Computed values

Within DFT (r2SCAN), a dilute Hf solute in WRu3 [P63/mmc] is found to have a ΔH_sol(Hf) of -0.30 eV, an enthalpy of dissolution per Hf atom at saturation of 1.37 eV and a Hf solute misfit volume ΔV of 4.3 Å3.